* OsIr (Pmma): r²SCAN mass density 22.52 g/cc, E_hull (compound itself excluded from the hull) 37 meV atom⁻¹, cohesive energy per atom 7.60 eV atom⁻¹, N(E_F) 0.77 per eV per atom